Calculated properties

- AlGaMnSe4, ultrathin sheet: DFT-PBE a-axis length 3.889 angstrom, average nearest-neighbor distance ⟨dNN⟩ 2.461 angstrom, out-of-plane distance between the outermost atoms 9.809 angstrom